{"compound": "K6ZnS4", "space_group": "P63mc", "system": "+1.5% uniaxial strain along [11-20]", "method": "PBE", "remark": "doubtful", "direction-averaged hole mass mh (harmonic mean) [m_e]": 1.342}
{"compound": "cubic ordered AlAs0.75P0.25", "space_group": "P-43m, cubic", "method": "PBE", "direction-averaged hole mass mh (harmonic mean) [m_e]": 0.254, "VRH shear modulus G [GPa]": 41.35, "Young's modulus E in the Hill approximation [GPa]": 103.9, "elastic tensor component C11 [GPa]": 109.0, "elastic tensor component C12 [GPa]": 51.98}
{"compound": "trigonal ordered SnS1.5Se0.5", "space_group": "P3m1, trigonal", "system": "+1% biaxial strain in the (0001) plane, other dimensions held", "method": "PBE+D3(BJ)", "direction-averaged hole mass mh (harmonic mean) [m_e]": 0.731, "strain-induced change in total energy [meV per atom]": 1.950, "average of the two in-plane principal stresses (tension taken as positive) [GPa]": 1.457}
{"compound": "YInF6", "space_group": "P4/mmm", "method": "LDA", "remark": "doubtful", "direction-averaged hole mass mh (harmonic mean) [m_e]": 3.280}
{"compound": "BiSb3Te6", "system": "ultrathin sheet", "method": "PBE", "direction-averaged hole mass mh (harmonic mean) [m_e]": 0.495}
{"compound": "monoclinic GaAlO3", "space_group": "Cm, monoclinic", "system": "-0.8% biaxial strain in the (100) plane", "method": "PBEsol", "direction-averaged hole mass mh (harmonic mean) [m_e]": 3.528, "strain-induced change in total energy [meV per atom]": 1.195, "average of the two in-plane principal stresses (tension taken as positive) [GPa]": -2.196}
{"compound": "SiPS3", "system": "ultrathin sheet", "method": "optB86b-vdW", "direction-averaged hole mass mh (harmonic mean) [m_e]": 0.682}
{"compound": "monoclinic Na3BN2", "space_group": "P2_1/c, monoclinic", "method": "r2SCAN", "direction-averaged hole mass mh (harmonic mean) [m_e]": 3.261}
{"compound": "monoclinic PbWO5", "space_group": "Pm, monoclinic", "system": "on the lattice of HfWO5", "method": "r2SCAN", "remark": "doubtful", "direction-averaged hole mass mh (harmonic mean) [m_e]": 2.166}
{"compound": "γ-Si3N4", "system": "+0.75% biaxial strain in the (001) plane", "method": "r2SCAN+D3(BJ)", "remark": "doubtful", "direction-averaged hole mass mh (harmonic mean) [m_e]": 0.756}
{"compound": "rhombohedral Li2TaSbO6", "space_group": "R3, rhombohedral", "system": "+1.2% biaxial strain in the (11-20) plane", "method": "RPBE", "remark": "doubtful", "direction-averaged hole mass mh (harmonic mean) [m_e]": 2.342}
{"compound": "trigonal Ag2ScAlO4", "space_group": "P-3m1, trigonal", "method": "PBE", "remark": "doubtful", "direction-averaged hole mass mh (harmonic mean) [m_e]": 0.808}
{"compound": "orthorhombic Al8AsPSb6", "space_group": "Amm2, orthorhombic", "method": "LDA", "remark": "doubtful", "direction-averaged hole mass mh (harmonic mean) [m_e]": 0.341}
{"compound": "trigonal Al6PAs2Sb3", "space_group": "P3m1, trigonal", "system": "+2.25% biaxial strain in the (0001) plane", "method": "r2SCAN", "direction-averaged hole mass mh (harmonic mean) [m_e]": 0.280, "strain-induced change in total energy [meV per atom]": 11.12, "average of the two in-plane principal stresses (tension taken as positive) [GPa]": 2.984}
{"compound": "monoclinic KAu3S2", "space_group": "C2/m, monoclinic", "system": "-0.75% biaxial strain in the (001) plane", "method": "PBE", "remark": "doubtful", "direction-averaged hole mass mh (harmonic mean) [m_e]": 1.868}
{"compound": "tetragonal ordered Na0.4Li0.6F", "space_group": "I4/mmm, tetragonal", "system": "+3% biaxial strain in the (001) plane, other dimensions held", "method": "PBEsol", "remark": "doubtful", "direction-averaged hole mass mh (harmonic mean) [m_e]": 3.380}